Calculated properties

[ωB97M-V//r²SCAN+rVV10] amorphous Ta2O5 with 4.7 OH per nm², reaction O-H* + AlMe2Cl → O-AlMeCl* + CH4 (first ligand exchange), 1.27 nm² cell (remark: r2SCAN+rVV10 missed its lab check on barriers; one patch of a glass that a learned potential made; other bonds change too): Ea from the adsorbed state = 0.83 eV